Within rev-vdW-DF2, the CH3C(CH)NH2/Pt(111) adsorption system is found to have a closest C(ads)–Pt(surf) contact of 2.03 Å, a closest N(ads)–Pt(surf) contact of 2.15 Å, a maximum C-C bond length within the adsorbate of 1.52 Å and a C–N bond length in the adsorbate of 1.50 Å.
Within r2SCAN+rVV10 on rescaled PBEsol geometries, the (320) rhodium surface [Fm-3m] (unreconstructed, vicinal to (110)) (remark: not checked against measurements; run without spin, though a magnetic state lies lower) is found to have a surface energy σ of 3.13 J/m2.
Within r2SCAN+rVV10, anatase-phase TiO2 with 1 Pb substituted for Ti and 2 H inserted interstitially in a cell of 16 formula units (lowest arrangement found, stress-free, space group C2) (remark: not checked against measurements) is found to have a mean distance between titanium and its coordinating neighbours of 1.940 Å, an effective coordination number (ECoN) of Ti of 5.7, a mean distance between lead and its coordinating neighbours of 2.417 Å, an effective coordination number (ECoN) of Pb of 6, a mean distance between hydrogen and its coordinating neighbours of 0.970 Å and an effective coordination number (ECoN) of H of 1.
Within optB88-vdW//rev-vdW-DF2, SiHI2 adsorbed on the mixed nickel/silicon-terminated (111) face of NiSi already carrying 7.8 nickel adatoms per square nanometer (1.16 nm² cell) (remark: the same calculation in rev-vdW-DF2 missed its lab check on clean surfaces; an adsorbate has partly split; an adsorbed state may be short-lived) is found to have an E_form (ref. HI(g), SiH4(g), H2(g)) of -4.20 eV.
Within r2SCAN+rVV10, near-interface V_O, amorphous HfO2 on 1L WSe2 (4.6 Å into the amorphous HfO2 from interface 1, at a site bonded to 4 Hf) (remark: one site in one model; a metastable level in HSE06; the same calculation in HSE06 missed its lab check) is found to have a (+1/0) charge transition level above the VBM of monolayer WSe2 of 1.33 eV.
Within r²SCAN, CuAl2 [I4/mcm] (C16 structure, in tension along [110], other stresses relaxed) is found to have a lateral strain normal to both the tensile axis and [001] at 1% elongation of -0.2 % and a lateral strain normal to both the tensile axis and [001] at 2.5% elongation of -0.6 %.
An O atom (bonded to 2 Ga and 1 Zn at 1.83 to 1.99 Å) in amorphous oxide with a metal composition of In:Ga:Zn = 1:3:6 (defect-free, quenched sample 7) was studied in LAK on r2SCAN geometries (remark: such values missed their lab check; a learned potential made the glass), where its ¹⁷O QCC (C_Q) equals 5.04 MHz.
An In atom (bonded to 6 O at 2.06 to 2.59 Å) in In-Ga-O in the amorphous phase (In:Ga at. ratio 3:1) (defect-free, quenched sample 7) was studied in r2SCAN with semicore states (remark: such values missed their lab check, which had only other elements; a learned potential made the glass), where its quadrupole coupling constant C_Q of ¹¹⁵In equals -269 MHz.
CH3OH* → CH3O* + H* on Ru(0001) precovered with 1.3 cod nm⁻² (1.59 nm² cell, cod: 1,5-cyclooctadiene) was studied in harmonic transition-state theory on RPBE//rev-vdW-DF2 (remark: any barrier to entering the layer is left out), where its decadic logarithm of the reactive sticking coefficient at 300 °C in the absence of blocking by the layer equals -8.7.
one Sn atom on a free-standing trigonal-prismatic (1H) WSe2 monolayer with two adjacent Se top-bottom pairs missing was studied in rev-vdW-DF2 on r2SCAN+rVV10 geometries (remark: the same calculation in r2SCAN+rVV10 missed its lab check), where its E_ads at the most favorable site, referenced to the isolated atom, positive for binding equals 3.44 eV, its transition-state energy relative to the isolated atom, for passage through the sheet equals -1.82 eV, its energy at the most stable site relative to an adatom on the pristine sheet equals -2.47 eV and its transition-state energy for passing through the sheet, relative to an adatom on the pristine sheet equals -0.85 eV.
Migration of the Mo interstitial in Ta4N5 [I4/m] was studied in r²SCAN, where its Bader charge of Mo in the lowest-energy configuration equals 1.21 e, its Mo magnetic moment in the lowest-energy configuration equals 0.64 Bohr magnetons, its relaxation volume Ω_rel of the lowest-energy state equals 6.0 Å³ and its nearest molybdenum-nitrogen separation in the lowest-energy state equals 2.21 Å.
A C atom (in C6H16NSi; bonded to 3 H and C; one of 4 alike) of reacted SiH3(NiPr2) (split into C6H16NSi (on Ga and O) and H (on Ga)) on bare (010) β-Ga2O3 (coverage 0.73 per nm²) was studied in r2SCAN on r2SCAN+rVV10 geometries (remark: the surface is metastable, as it has a lower form; other products may be lower), where its C Bader charge (ground state) equals -0.01 e, its final-state Bader charge of C, including the core-hole charge equals -1.10 e, its extra electrons in the adsorbate's Bader volumes with the core hole relative to the ground state (overestimate of charge transfer) equals 0.17 and its peak-to-peak variation of the initial-state carbon 1s shift among like atoms equals 0.24 eV.
Within PBEsol, the band of the bend of OH bonded to two Hf (the highest in wavenumber of 3 such; one mode per cell) at the reacting site after the step O-H* + MoO2Cl2 → O-MoO2Cl* + HCl on hydroxylated m-HfO2(-111) surface (OH coverage: 2.3 nm⁻² terminal, 2.3 nm⁻² bridging) (1.3 nm² cell) (remark: not checked against measurements; the product may have lower forms) is found to have an out-of-plane IR intensity per cell of 0.6 km/mol.
Within r²SCAN, the point defect Fe_i in rutile magnesium fluoride [P42/mnm] (remark: a lower state may be missing; the guest may have taken a host atom's site) is found to have a N_unpaired (q = -1) of 3 and a m_loc(Fe), q = -1, PAW-sphere projection of 2.94 Bohr magnetons.
Within LC-ωPBE-D3(BJ)/SMD//B3LYP-D4, the aqueous cleavage of the Si-Si bond of Si(NH2)3-SiH3 (a cluster model of silicon-rich nitride) by OH⁻ (3 further explicit waters, etchant at 1 mol/L, associative path) (remark: this method missed its lab check) is found to have a Gibbs energy ΔG of the post-reactive complex relative to the reactants at infinite separation (25 °C) of -85.8 kJ/mol.
The point defect Si_i in Mg3CdTe4 [P-43m] (an ordered alloy) was studied in DD-RSH-CAM, where its nearest-neighbor Si-Te distance (charge state +2) equals 2.89 Å, its nearest-neighbor Si-Cd distance (charge state +1) equals 2.66 Å, its nearest-neighbor Si-Cd distance (charge state 0) equals 2.49 Å, its nearest-neighbor Si-Cd distance (charge state -1) equals 2.51 Å and its nearest-neighbor Si-Cd distance (charge state -2) equals 2.49 Å.
the gas-phase ligand exchange WH3(O)F + SiH4 → WH4(O) + SiH3F was studied in ωB97M-V//ωB97X-D3(BJ) (remark: not checked against measurements), where its ΔHr(T = 298 K) equals 72.9 kJ/mol, its ΔG_rxn (100 °C, 1 bar) equals 66.3 kJ/mol, its ΔG_rxn (200 °C, 1 bar) equals 64.6 kJ/mol, its ΔG_rxn (300 °C, 1 bar) equals 62.9 kJ/mol and its ΔG_rxn (400 °C, 1 bar) equals 61.2 kJ/mol.
Within r2SCAN molecular dynamics, the recoil ejection of F from the surface of bare MgO(100) modified by 2:1 F-for-O replacement (0.7/nm²) (kick along the outward normal to the F atom, which has 5 F-Mg bonds to the surface and lies 1.86 Å below the highest atom, 1.41 nm² cell at 0 K, one trajectory after a recoil of 15.3 eV) is found to have an E_kin,⊥ of the F atom at 40.03 fs of 3.85 eV, an E_kin,⊥ of the F atom at 48.05 fs of 3.26 eV and an E_kin,⊥ of the F atom at 57.7 fs of 2.84 eV.
Within LAK on r2SCAN geometries, an In atom (bonded to 6 O; 3.61 Å from the defect) at an O vacancy (charge 0; the missing O was bonded to 3 In and 2 Zn; nearest metals In at 1.5 Å, In at 2.3 Å, In at 2.4 Å, Zn at 2.4 Å and Zn at 2.5 Å) in amorphous oxide with a metal composition of In:Ga:Zn = 4:1:1 (remark: such values missed their lab check, which had only other elements; a learned potential made the glass) is found to have a quadrupole coupling constant C_Q of ¹¹⁵In of 120 MHz.
Within r²SCAN, an O atom (bonded to 1 Ga and 3 Zn; 3.61 Å from the defect) at interstitial H (charge +1; as a hydroxyl; nearest metals Zn at 2.3 Å, Zn at 2.4 Å, Ga at 2.5 Å, Zn at 2.5 Å and Zn at 2.5 Å) in amorphous Ga-Zn oxide (Ga:Zn = 1:2) (remark: such values missed their lab check; a learned potential made the glass; the sign means little, as η is near 1) is found to have a ¹⁷O QCC (C_Q) of -3.57 MHz and an EFG tensor asymmetry of 0.99.
Within HSE06, N on P's site next to a vacancy of In in zinc-blende InP [F-43m] (charge -2, spin 1/2, about Cs symmetry, nucleus: In with 4 P at 2.53 to 2.60 Å, 6.37 Å from the atom with the most spin, mean of 2 alike) (remark: the isotropic part lacks core polarization) is found to have an A_iso(¹¹⁵In) of 36.7 MHz and a ¹¹⁵In anisotropic HF coupling A_aniso (A∥ = A_iso + 2A_aniso) of 3.52 MHz.
Within RPBE-D3//r2SCAN+rVV10, NF3 on the unhydroxylated, clean rutile SnO2(110) slab (coverage 0.78 per nm², intact) (remark: not checked against measurements; depends on the slab's thickness; at best metastable, as a reacted form is lower in r2SCAN+rVV10) is found to have an adsorption energy (negative if bound) of -0.20 eV.
Within RPBE//r2SCAN+rVV10, the reaction 1/2 O2(g) → O(surface) on O-covered Ir(111) at a coverage of 1.3 O atoms/nm², starting from the clean surface (0.76 nm² cell) (remark: r2SCAN+rVV10 missed its lab check) is found to have a mean ΔE_rxn from zero up to this coverage of -1.46 eV.
Within HSE06, carbon substituting for oxygen together with added fluorine near the amorphous HfO2/amorphous In2O3 interface (2.3 Å into the amorphous In2O3 from interface 1) (remark: one site in one model; shallow levels aren't counted; includes a wider rearrangement of the stack) is found to have a thermodynamically stable charge state for all Fermi levels in the gap of amorphous In2O3 of 5 e.
The reaction Si-H* + Si(OEt)4 → Si-OEt* + SiH(OEt)3 (ligand's swap with surface hydrogen) on Si(100)-(2×1), with one H on each dimer atom (1.18 nm² cell) was studied in r2SCAN+rVV10 (remark: its k-points omit Γ, so the gap may be too wide), where its highest occupied orbital energy E_HOMO of the unreacted slab (vacuum level at zero) equals -5.26 eV, its lowest unoccupied energy level of the starting slab with respect to vacuum equals -3.56 eV and its position of the slab's highest filled level on the vacuum scale following the reaction and release of any volatile product equals -4.99 eV.
Within ωB97M-V/SMD//B3LYP-D4 with no outer waters, aqueous [Ce(C3H5O3)(H2O)7]²⁺ (tricapped trigonal prismatic, doublet, ligand bound by 1 alcohol OH and 1 carboxyl O, protonated at coordinated alcohol O; ligand, in any protonation state: L-lactate) is found to have a HOMO eigenvalue of -8.986 eV, an E_LUMO (possibly a diffuse state) of 0.276 eV, a gas-to-solution transfer energy (continuum solvent model) of -991.3 kJ/mol and a magnitude of the dipole moment with the center of mass as origin of 18.82 D.
Within rev-vdW-DF2, the surface dissociation step CH3CH2CH2CH3* + * → CH3CH2CH2CH2* + H* on Co/Si-terminated CoSi2(110) (remark: not checked against measurements) is found to have an energy of reaction with all species adsorbed separately of 0.04 eV.
Within r²SCAN, As on Si's site near the interface of SiO2 on Si0.75Ge0.25(001) strained to Si (1.2 Å into the amorphous SiO2 from interface 1, at a site bonded to 4 O, Fermi level at the VBM of Si0.75Ge0.25, against grey As and Si) (remark: one site in one model; includes a wider rearrangement of the stack; the defect moves or rebonds away from this site; not checked against measurements) is found to have a defect formation energy in charge state -1 of 5.66 eV.
Within r2SCAN with semicore states, an O atom (bonded to 4 In at 2.06 to 2.42 Å) in In-Ga-O in the amorphous phase (In:Ga at. ratio 2:1) (defect-free, quenched sample 8) (remark: such values missed their lab check; a learned potential made the glass; the sign means little, as η is near 1) is found to have a ¹⁷O QCC (C_Q) of 2.22 MHz.
The (Mg_Si + P_Si) complex in β-silicon nitride (charge +1, spin 1, about C1 symmetry, nucleus: N with 2 Si at 1.72 to 1.74 Å and 1 Mg at 1.98 Å, 3.17 Å from the atom with the most spin) was studied in DD-PBE0 on HSE06 geometries, where its isotropic hyperfine parameter A_iso of ¹⁴N equals 9.94 MHz, its dipolar hyperfine coupling T of ¹⁴N (A∥ = A_iso + 2T) equals 17.0 MHz, its ¹⁴N nuclear quadrupole coupling constant equals 4.85 MHz and its spin density integrated over the atom's Voronoi cell equals 0.717 electrons.
Within binary-encounter-Bethe (BEB) theory on G0W0 levels//ωB97X-D3(BJ), gaseous Ru(NMe2)3 (name: tris(dimethylamido)ruthenium) (remark: not checked against measurements) is found to have an electron-impact TICS at 50 eV of 33.5 Å², an electron-impact TICS at 70 eV of 35.0 Å², an electron-impact TICS at 100 eV of 33.8 Å², an electron-impact TICS at 200 eV of 26.7 Å², an electron-impact TICS at 500 eV of 15.7 Å² and an electron-impact TICS at 1000 eV of 9.48 Å².
Within r²SCAN, Si_B-doped cubic BN (F-43m) at 6.25% B-site occupancy (5.3×10^21 cm^-3) (periodic array of neutral dopants, at the undoped r2SCAN lattice, no spin-orbit coupling) (remark: not checked against measurements) is found to have an electron Fermi energy (EF − Ec) with the donors replaced by host atoms and their electrons compensated by jellium of 1.132 eV.